{"compound": "H-covered 3C-SiC(001)-2×1", "system": "reaction SiH3(g) + H* → SiH4(g) (abstraction by a radical) at a surface Si atom, 1.52 nm² cell", "method": "ωB97M-V//r2SCAN+rVV10", "remark": "not checked against measurements", "adsorption energy before reaction (negative if bound) [eV]": -0.28, "reaction energy (from the separated reactants to the separated products) [eV]": -0.23, "reaction energy (from the separated reactants to the adsorbed products, before desorption) [eV]": -0.38, "desorption energy of the gaseous product [eV]": 0.16}
{"compound": "AlN(10-10) slab whose top Al atoms each carry one NH2 and whose top N atoms each carry one H", "system": "reaction NH2* + H2O2 → OOH* + NH3 (surface group's replacement), slab area 0.93 nm² per cell", "method": "r2SCAN+rVV10", "zero-point correction to the adsorption energy before reaction [eV]": 0.07}
{"compound": "α-Al2O3", "space_group": "R-3c", "system": "Zr on Al's site next to interstitial H, charge -1, spin 1/2, about C1 symmetry, nucleus: O with 4 Al at 1.85 to 1.99 Å, 3.21 Å from the atom with the most spin", "method": "DD-PBE0 on HSE06 geometries", "isotropic ¹⁷O hyperfine coupling a [MHz]": -6.68, "axial ¹⁷O hyperfine coupling b (A∥ = a + 2b) [MHz]": -0.94, "quadrupole coupling eQVzz/h of ¹⁷O [MHz]": 2.35, "net spin on the atom (in its Voronoi cell) [electrons]": 0.013}
{"compound": "joint attack of HF and H3O⁺ on SiF3-OHf(OH)3 (a cluster representing hafnium silicate) that breaks the Si–O bond in water", "system": "explicit solvation by 3 extra waters, 1 molar etchant in preassociated form, associative channel", "method": "ωB97M-V/C-PCM//B3LYP-D4", "remark": "this method missed its lab check; includes the metal's uptake of water; the metal may hold too few waters; forms with a further bridge, which can be much lower, were left out", "Gibbs energy of the third intermediate relative to the separated reactants (adduct, 25 °C) [kJ/mol]": -87.8, "Gibbs energy of the fourth transition state relative to the separated reactants (Si-O breaks and H transfer, 25 °C) [kJ/mol]": -63.5, "Gibbs energy of the product complex relative to the separated reactants (25 °C) [kJ/mol]": -78.8}
{"compound": "cleavage of the In–P bond by HF in water for the In(OH)2(H2O)-PH2 cluster model of InP", "system": "microsolvated by 3 extra waters, 1 mol/L etchant, metal binds the entering ligand first", "method": "PBE0-D3(BJ)/SMD//B3LYP-D4", "remark": "this method missed its lab check; includes the metal's uptake of water; the metal may hold too few waters", "Gibbs energy of the product complex relative to the separated reactants (25 °C) [kJ/mol]": 17.7}
{"compound": "the reaction H2O* → OH* + H* on Ir(111) precovered with 1.9 hfac per nm²", "system": "1.61 nm² cell, hfac: hexafluoroacetylacetonate", "method": "optB88-vdW//rev-vdW-DF2", "remark": "the same calculation in rev-vdW-DF2 missed its lab check on clean surfaces' barriers; the layer rearranges into a higher form than its reference, and a lower one may exist", "activation barrier from the adsorbed reactant [eV]": 1.09, "reverse activation barrier from the separately adsorbed products [eV]": 0.55}
{"compound": "gaseous Pd(NH2)(acac)", "system": "name: (acetylacetonato)(amido)palladium", "method": "B2GP-PLYP-D3(BJ)//ωB97X-D3(BJ)", "remark": "not checked against measurements", "adiabatic ionization energy [eV]": 7.55, "vertical electron affinity [eV]": 1.00, "adiabatic electron affinity [eV]": 1.51}
{"compound": "surface-hydroxylated m-ZrO2(-111) (4.5 OH_br/nm²)", "system": "Cl atom (bonded to Si, and to Zr of the surface; one of 2 alike) of intact adsorbed SiHCl3, coverage = 0.75/nm2", "method": "PBEsol ΔSCF on r2SCAN+rVV10 geometries", "remark": "its lab check passed, but had no case like this; at best metastable, as a reacted form is lower; a bond of the surface opens", "core-level Cl 2p3/2 binding energy (from the vacuum level of the adsorbate-free surface, calibrated to one measured line) [eV]": 203.31}